Simulation summary

triclinic ZnIn2S2Se2 (space group P1), at a pressure of 2 GPa / PET-OMat-S+D3(BJ) (machine-learned potential) (remark: without LO-TO splitting) / ω_max(Γ): 318 cm⁻¹
dolomite-type SrMgC2O6, -1% isotropic strain within the (0001) plane / PBEsol (remark: without LO-TO splitting) / ω_max(Γ): 1443 cm⁻¹
tetragonal Zn2SnSe4 (space group I-4) / PBEsol / ΔEf: -0.50 eV/atom
rhombohedral LiCa2AgBr6 (space group R3) / PBEsol+D3 (remark: without LO-TO splitting) / ω_max(Γ): 289 cm⁻¹
trigonal TiVRuC (space group P-3m1) / PBEsol / intrinsic resistivity at 300 K: 41.3 μΩ-cm
NaZnSeH (space group R-3m), +1.5% biaxial strain in the (11-20) plane, other dimensions held / r²SCAN+SOC / theoretical minimum direct band gap: 2.623 eV
tetragonal BaMgO2 (space group P4/nmm) / r2SCAN / electron effective mass m*: 0.52 m₀
monoclinic Pt4PdAu (space group P2/m) / HSE06 / theoretical VBM–CBM gap: 0.00 eV